Q: What does rev-vdW-DF2 give for the reaction SiCl2N(CH3)2* → N(CH3)2* + SiCl2* on Si-terminated C49-TiSi2(021) (axes a < c < b) (remark: the barrier may be too low, as DFT didn't follow the whole path)?
A: The nitrogen-silicon distance in the activated complex (bond being broken) is 2.85 Å, the magnitude of the imaginary frequency at the transition state in the rigid-slab approximation is 74 cm^-1, the q_Bader(ads) at the TS is -0.89 e and the ZPE difference between transition state and initial state is -0.05 eV.